Calculated properties

The reaction Hf(OiPr)4 → Hf(OiPr)3* + OiPr* (Hf(OiPr)4 = tetraisopropoxohafnium) on amorphous WO3 surface bearing 4.1 OH groups per square nanometer, a model of the native oxide on W metal (1.46 nm² slab cell, gas phase at 10 Pa) was studied in transition-state theory on r²SCAN+rVV10 (remark: this method missed its lab check on sticking probabilities; one patch of a glass that a learned potential made; with estimated vibrations), where its log10 of the first-order pre-exponential factor for reaction of the adsorbed species in s⁻¹ at 250 °C equals 13.1 and its common logarithm of the forward reaction rate coefficient (per second, from the adsorbed state) at 250 °C equals 3.5.